Compound; Space group; System; Method; Remark; Result; lab value
MgHg2; C2/m, monoclinic; (001) surface, 13.5 Å film; r2SCAN; doubtful: the cells may differ in a second way, such as a distortion that only some of them made, so their differences needn't come from the stated change; workfunction 3.96 eV; -
lead telluride; P6_3/mmc, hexagonal; (010) surface, 15.5 Å film; r2SCAN; -; calculated direct band gap 0.710 eV; bulk PbTe (rocksalt, Fm-3m): smallest direct gap 0.32 eV (300 K)
CoFe; P-6m2, hexagonal; (11-20) surface, 8.7 Å film; PBE; -; workfunction 4.11 eV; -
SnSi; I-4m2; -; PBEsol; -; volume 26.6 A^3/atom; -
PdPtSn8; C222, orthorhombic; (100) surface, 6.4 Å film; PBEsol; -; "avg. NN distance r_NN 2.740 Å; extent of the slab's atomic coordinates along the surface normal 4.290 Å; min. internuclear distance 2.666 Å"; -
Ca2MoWO8; I-4, tetragonal; -; LDA; -; volume 12.2 A^3/atom; -
GaAlS3; R3c, rhombohedral; neutral S vacancy defect (Vac_S), 40-atom cell, from the pure elements; LDA; doubtful: it includes the strain energy of another functional's geometry; formation enthalpy 2.90 eV; -
ordered Zr0.25Hf0.75O2; Cmmm, orthorhombic; -; PBE; -; "unit-cell parameter a 6.905 Å; cell length b 6.913 Å; lattice parameter c 6.489 Å; calculated density 8.091 g/cm^3; avg. NN distance r_NN 2.106 Å; min. internuclear distance 2.104 Å"; -
Sc4InGaN6; C2/m; -; revPBE; -; "calculated widest DOS gap near the Fermi level E_F 1.021 eV; calculated occupied-unoccupied gap 1.021 eV"; -
layered hexagonal aluminum nitride; -; Si at the Al position (Si_Al), 1 in 16; PBEsol; -; substitution energy 3.12 eV; -
GeSiS4; I-4; Bi substituting for Si, 1 in 5; PET-OMat-S (machine-learned potential); -; substitution energy 2.64 eV; -
CsRbSr2Cl6; Amm2; -; PBE; -; "modulus of rigidity (Hill average) 7.47 GPa; VRH Young's modulus 19.56 GPa; ω_max(Γ) of the simulation cell 213.7 cm-1; ΔE_mix vs. Cmcm CsSrCl3 and Cmcm RbSrCl3 0.914 meV atom⁻¹; ν_H 0.309; speed of sound (longitudinal, polycrystalline) 3.042 km s⁻¹"; -
MoW2GeSi5; Cm, monoclinic; -; PBE; -; "mean density of states in a window of roughly ±0.4 eV centred on E_F 0.151 states/eV per atom; ΔE_mix vs. Cm W3GeSi5 and Cm Mo3GeSi5 -1.149 meV atom⁻¹"; -
vacancy-ordered double perovskite cesium hexabromoplatinate; -; In at the Pt position (In_Pt), 1 in 4; r2SCAN; doubtful; "M_tot per cell 0.497 μ_B; largest single-site spin moment (m_max) 0.035 μ_B"; -
Hf3SSe4Te; P3m1; -; PBE+D3(BJ); -; mean density of states in a window of roughly ±0.4 eV centred on E_F 0.147 states/eV per atom; -
Ga2Al2P3As; R3m, rhombohedral; (11-20) surface, 9.8 Å film; PBE; -; ionization potential 5.41 eV; -
Mg2TiGeO6; R3, rhombohedral; -; SevenNet-l3i5 (machine-learned potential); -; bulk modulus B_0 165 GPa; -
CdSn5O6; Pm; sheet, 2 layers; PBE+D3(BJ); -; energy of cleavage 0.63 J m⁻²; -
Cs2MgCdBr6; P-3m1, trigonal; -; PBEsol; -; volume 32.8 A^3/atom; -
Lu2Sc3N5; Immm, orthorhombic; -; PET-OMAD-S+D3(BJ) (machine-learned potential); -; softest optical mode frequency at q = 0 (negative if unstable) 113.3 cm-1; -
Zr6C5N; P-31m, trigonal; -; PBE; doubtful: it includes the strain energy of another functional's geometry; ΔE_mix vs. P63/mmc ZrN and P63/mmc ZrC 12.99 meV atom⁻¹; -
strontium digermanide; -; (11-20) thin film, about 8 Å thick, with La for the outermost Sr; rSCAN; -; mean density of states in a window of roughly ±0.2 eV centred on E_F 0.496 states/eV per atom; -
ordered GaSe0.5S0.5; P3m1, trigonal; Si at the Ga position (Si_Ga) (site 4 of 4), 1 in 16; PBE+D3; doubtful; "M_tot per cell 0.323 μ_B; largest single-site spin moment (m_max) 0.063 μ_B"; -
SrB4S7; Pmn2_1, orthorhombic; K at the Sr position (K_Sr), 1 in 4; PBEsol+D3; doubtful: it includes the strain energy of another functional's geometry; substitution energy 3.07 eV; -
TiCu2; Cmcm; (001) surface, 10.9 Å film; LDA; -; surface energy γ 2.00 J m⁻²; -
TiSnSe4; C2/m, monoclinic; two-dimensional crystal, 1 layer; PBE+D3(BJ); -; workfunction 5.63 eV; -
B19 MoIr; -; (100) surface, 8.9 Å film; r2SCAN+rVV10; -; workfunction 4.95 eV; -
β-sodium disulfide; P6_3/mmc, hexagonal; (11-20) surface, 6.7 Å film; HSE06; -; ionization potential 4.74 eV; -
SrZrN2; R-3m; neutral Zr vacancy, 28-atom cell, from the pure elements; PBEsol; doubtful: it includes the strain energy of another functional's geometry; formation enthalpy 11.20 eV; -
PtCu3; Pm-3m, cubic; Ir at the Pt position (Ir_Pt), 1 in 8; PBE; -; mean density of states in a window of roughly ±0.4 eV centred on E_F 0.492 states/eV per atom; -
bcc iron; Im-3m, cubic; (111) surface, 9.8 Å film; EAM (force field); -; surface energy γ 2.00 J m⁻²; Fe (Im-3m): mean surface energy 2.1 J/m² (generally measured just below the melting point)
YTh3; Pm-3m; (111) surface, 8.6 Å film; r2SCAN; -; "avg. NN distance r_NN 3.490 Å; extent of the slab's atomic coordinates along the surface normal 5.673 Å; min. internuclear distance 3.478 Å"; -